First-principles data

At the DFT (PBEsol) level, TiC (P63/mmc) (-1% biaxial strain in the (10-10) plane) shows a c-axis lattice parameter of 4.209 Å, a theoretical density of 4.245 g/cc, a mean NN distance of 2.069 Å, a shortest bond length from C to its first coordination sphere of 2.069 Å, a maximum first-shell C–neighbour separation r_max of 2.104 Å and a lattice strain perpendicular to the (10-10) planes of 1.108 %. When unstrained TiC (Fm-3m) is measured, the density is 4.8 g/cm³. According to GFN1-xTB (tight binding), VN (#194) (-3% biaxial strain in the (0001) plane) has a lowest ω_opt(Γ) (< 0 if imaginary) of 135.3 cm⁻¹. At the DFT (PBEsol) level, In3GaN4 (R3m) shows a Hill shear modulus of 57.86 GPa, a Young's modulus E in the Hill approximation of 153.0 GPa, a single-crystal elastic constant C11 of 233.7 GPa, a single-crystal elastic constant C12 of 101.2 GPa, a single-crystal elastic constant C13 of 86.12 GPa and a single-crystal elastic constant C33 of 279.6 GPa. According to r2SCAN+D3(BJ), TeI2 (#136) has a hole conductivity effective mass (directional harmonic mean) of 0.842 m0.